Ba₃WO₆ (space group Fm-3m, No. 225), under 15 GPa pressure by r²SCAN (remark: doubtful) -> directionally averaged hole effective mass (harmonic mean) 0.672 m_0
Sc₃Ru₂Ga (space group P4/mmm, No. 123) by MACE-MPA-0 (machine-learned potential) (remark: without LO-TO splitting) -> maximum zone-center phonon frequency (no LO-TO splitting) 277 cm⁻¹
Li₂SnTe₃ (space group Imm2, No. 44) by LDA -> mean atomic volume 30.2 A^3/atom
AlInN2 (space group P3m1) by r²SCAN -> polycrystalline transverse sound velocity 3.875 km s⁻¹, ΘD (elastic) 548.3 K
MnCuZn₆ (space group P4/mmm, No. 123) by OFR2 -> mean density of states in a window of roughly ±0.2 eV centred on EF 0.330 states/eV per atom, spin polarization P close to the Fermi level -25.39 %, maximum atom-resolved spin moment 3.156 μ_B
Sr₂NiO₃Br (space group P4/nmm, No. 129) by HSE06 -> mean atomic volume 17.2 A^3/atom
Co₃Au₃Sn₂ (space group Pm, No. 6), under uniaxial strain of +2% in the [010] direction, other dimensions fixed by HSE12s (remark: doubtful: the cells may be in different spin or electronic states, so their differences needn't come from the stated change) -> mean density of states in a window of roughly ±0.4 eV centred on EF 0.266 states/eV per atom, maximum atom-resolved spin moment 1.976 μ_B
Fe₅Pt₄Ni (space group P4/mmm, No. 123) by PBEsol+SOC -> mean density of states in a window of roughly ±0.2 eV centred on EF 0.771 states/eV per atom, maximum atom-resolved spin moment 2.868 μ_B, maximum magnitude of the site-projected orbital moment 0.067 μ_B